formula	symmetry	system	theory	result	measured
TiSi3C4	P3m1	-	MACE-MPA-0 (machine-learned potential)	shear modulus (Hill average) 109.0 GPa; Young's modulus (Hill average) 276.4 GPa; elastic constant C11 369.4 GPa; elastic constant C12 134.2 GPa; elastic constant C13 101.2 GPa; elastic constant C33 369.3 GPa	-
Mo4SSe5Te2	Pm	-	PET-OMAD-S+D3(BJ) (machine-learned potential)	shear modulus (Hill average) 43.32 GPa; Young's modulus (Hill average) 107.6 GPa; Poisson's ratio (Hill average) 0.242	-
ZrAg	R-3m	-	MEAM (force field)	shear modulus (Hill average) 33.84 GPa; Young's modulus (Hill average) 90.76 GPa; energy relative to the P4/nmm structure 59.47 meV/atom; Poisson's ratio (Hill average) 0.341; longitudinal speed of sound in a polycrystal 4.154 km/s; transverse speed of sound in a polycrystal 2.041 km/s	-
Ba2ZrSnO6	P4/mmm	-	rigid-ion Morse (force field)	shear modulus (Hill average) 97.83 GPa; Young's modulus (Hill average) 245.4 GPa; elastic constant C11 293.1 GPa; elastic constant C12 112.7 GPa; elastic constant C13 89.98 GPa; elastic constant C33 324.5 GPa	-
PbSn3Ge4	Amm2	-	SevenNet-0 (machine-learned potential)	shear modulus (Hill average) 10.31 GPa; Young's modulus (Hill average) 28.58 GPa	-
K2TaAsO6	Fm-3m	-	DFT (PBEsol)	shear modulus (Hill average) 139.2 GPa; Young's modulus (Hill average) 337.4 GPa; elastic constant C11 403.7 GPa; elastic constant C12 90.56 GPa; elastic constant C44 128.8 GPa	-
Sr2Mn2ZnPb3	I4mm	-	SevenNet-0 (machine-learned potential)	shear modulus (Hill average) 13.74 GPa; Young's modulus (Hill average) 34.99 GPa; elastic constant C11 41.80 GPa; elastic constant C12 20.84 GPa; elastic constant C13 16.00 GPa; elastic constant C33 42.15 GPa	-
Cd2MgZnTe4	Ama2	-	PET-OMat-S (machine-learned potential)	shear modulus (Hill average) 14.47 GPa; Young's modulus (Hill average) 38.25 GPa; highest zone-centre vibration of the computed cell 247.6 cm⁻¹; energy relative to the I-4 order 7.124 meV/atom; Poisson's ratio (Hill average) 0.322; longitudinal speed of sound in a polycrystal 3.312 km/s	-
GaB4N4P	R3m	-	PET-OMat-S (machine-learned potential)	shear modulus (Hill average) 177.4 GPa; Young's modulus (Hill average) 426.1 GPa; elastic constant C11 419.9 GPa; elastic constant C12 136.8 GPa; elastic constant C13 89.75 GPa; elastic constant C33 696.0 GPa	-
LiMgAs	Pnma	-	PET-OMAD-S (machine-learned potential)	shear modulus (Hill average) 32.94 GPa; Young's modulus (Hill average) 79.62 GPa	-
Hf4CN2	I4/mmm	-	SevenNet-0 (machine-learned potential)	shear modulus (Hill average) 84.20 GPa; Young's modulus (Hill average) 222.6 GPa; elastic constant C11 395.3 GPa; elastic constant C12 132.1 GPa; elastic constant C13 122.5 GPa; elastic constant C33 336.1 GPa	-
ordered AlP0.5As0.5	Pmn21	-	DFT (PBEsol)	shear modulus (Hill average) 42.56 GPa; Young's modulus (Hill average) 108.3 GPa; Poisson's ratio (Hill average) 0.273; Vickers hardness (empirical estimate) 6.426 GPa; longitudinal speed of sound in a polycrystal 6.663 km/s	-
Mn6AuGaC2	P4/mmm	-	SevenNet-l3i5 (machine-learned potential)	shear modulus (Hill average) 25.74 GPa; Young's modulus (Hill average) 73.54 GPa; elastic constant C11 251.6 GPa; elastic constant C12 138.4 GPa; elastic constant C13 112.5 GPa; elastic constant C33 320.0 GPa	-
WZ InP	-	-	PBE+D3(BJ)	shear modulus (Hill average) 30.92 GPa; Young's modulus (Hill average) 79.96 GPa; elastic constant C11 109.1 GPa; elastic constant C12 47.52 GPa; elastic constant C13 34.74 GPa	InP (F-43m): shear modulus = 33 GPa, Young's modulus = 89 GPa
HoIr2Sn2	I4/mmm	-	MACE-MPA-0 (machine-learned potential)	shear modulus (Hill average) 35.01 GPa; Young's modulus (Hill average) 96.56 GPa; elastic constant C11 148.4 GPa; elastic constant C12 113.8 GPa; elastic constant C13 120.5 GPa; elastic constant C33 217.4 GPa	-
InGa3Al2P6	Cm	-	GFN1-xTB (tight binding)	shear modulus (Hill average) 36.25 GPa; Young's modulus (Hill average) 92.89 GPa	-
SrFeCO2	P4/mmm	-	CHGNet 0.3.0 (machine-learned potential)	shear modulus (Hill average) 50.39 GPa; Young's modulus (Hill average) 127.2 GPa; elastic constant C11 156.2 GPa; elastic constant C12 50.25 GPa; elastic constant C13 44.83 GPa; elastic constant C33 218.5 GPa	-
Al3P2As	P3m1	-	GFN1-xTB (tight binding)	shear modulus (Hill average) 34.44 GPa; Young's modulus (Hill average) 88.65 GPa; elastic constant C11 123.4 GPa; elastic constant C12 46.51 GPa; elastic constant C13 38.38 GPa; elastic constant C33 131.3 GPa	-
TaNb2P3	Fdd2	-	PET-OMAD-S (machine-learned potential)	shear modulus (Hill average) 98.54 GPa; Young's modulus (Hill average) 251.0 GPa; energy relative to the Cc order -0.451 meV/atom	-
Fe5Ni2	C2/m	-	EAM (force field)	shear modulus (Hill average) 71.64 GPa; Young's modulus (Hill average) 187.4 GPa	-
SnSi2Ge3	Cm	ordered Cm structure	MACE-MPA-0 (machine-learned potential)	shear modulus (Hill average) 29.86 GPa; Young's modulus (Hill average) 77.38 GPa; highest zone-centre vibration of the computed cell 309.7 cm⁻¹; energy relative to the Cc order 7.603 meV/atom; Poisson's ratio (Hill average) 0.296; Vickers hardness (empirical estimate) 4.509 GPa	-
Hg6S3SeTe2	P3m1	-	Stillinger-Weber (force field)	shear modulus (Hill average) 17.03 GPa; Young's modulus (Hill average) 46.13 GPa; elastic constant C11 72.67 GPa; elastic constant C12 41.84 GPa; elastic constant C13 40.43 GPa; elastic constant C33 86.25 GPa	-
NaNbO3	R3c	-	DFT (PBE)	shear modulus (Hill average) 43.38 GPa; Young's modulus (Hill average) 114.1 GPa; energy relative to the R-3 structure 9.02 meV/atom; Poisson's ratio (Hill average) 0.315; longitudinal speed of sound in a polycrystal 6.037 km/s	-
RhCo2	P-3m1	-	PET-OMat-S (machine-learned potential)	shear modulus (Hill average) 104.6 GPa; Young's modulus (Hill average) 264.7 GPa; elastic constant C11 359.8 GPa; elastic constant C12 114.1 GPa; elastic constant C13 92.90 GPa; elastic constant C33 374.5 GPa	-